First-principles data

* W5Mo2 [Fmmm], (100) surface, 4.7 Å film: DFT (PBEsol) surface energy 4.08 J/m²